Computed values

DFT (r2SCAN) gives monoclinic Ta3W12MoN24 (Cm, No. 8) a volume of 11.1 Å³ per atom. DFT (r2SCAN) gives monoclinic AlPaBr6Cl2 (C2, No. 5) a theoretical band gap of 2.05 eV. DFT (r2SCAN) predicts that orthorhombic Cs2Rh4SiAs3 (Amm2, No. 38) has a volume of 24.1 Å³ per atom. r²SCAN+rVV10 predicts that La3MgAlS7 (P63) has an energy of formation of -2.17 eV per atom. hybrid DFT (HSE06) gives Cu3Nb7O19 (P63/m) a theoretical least direct gap of 1.87 eV and a theoretical band gap with spin-orbit coupling of 1.68 eV. r²SCAN+rVV10 gives cubic Mn4GaSe4S4 (F-43m, No. 216) a density of 4.62 g/cm³, an energy above competing phases of 52 meV/atom and a cohesive energy of 3.85 eV/atom. DFT (r2SCAN) gives the monoclinic LiCd2AlSiP4(101) surface (C2, No. 5) a surface energy of 0.94 J/m². DFT (r2SCAN) predicts that the (0001) surface of Li2Sc2Zr5N8 (P3m1) has a surface energy of 0.55 J/m². r²SCAN+rVV10 gives Hg2CdBe3Te6 (I-42d) a shear modulus of 25 GPa and a Young's modulus of 64 GPa. r²SCAN+U+rVV10 predicts that monoclinic Ni(NO3)2 (nickel nitrate) (P21/c, No. 14) has a net moment of 0.00 μB per atom. hybrid DFT (HSE06) predicts that monoclinic KAgSc2V4O14 (P21, No. 4) has a theoretical least direct gap of 4.43 eV, a density of 3.03 g/cm³ and an energy above competing phases of 4 meV/atom. DFT (r2SCAN) predicts that the orthorhombic Ca2NiSi3(011) surface (C2221, No. 20) (without spin polarization) has a work function of 3.69 eV. r²SCAN+rVV10, averaged at 300 K gives orthorhombic Al4Ge3Sb4SiO24 (Pmm2, No. 25) a mean hole mass of 1.50 mₑ. DFT (r2SCAN) gives cubic TaRe24Al4 (I-43m, No. 217) (without spin polarization) a theoretical band gap of 0.00 eV. hybrid DFT (HSE06) predicts that tetragonal CaBi2O4 (P42/mbc, No. 135) has a theoretical least direct gap of 3.76 eV. DFT (r2SCAN) predicts that monoclinic Hf7TeO16 (P21, No. 4) has a bulk modulus of 193 GPa.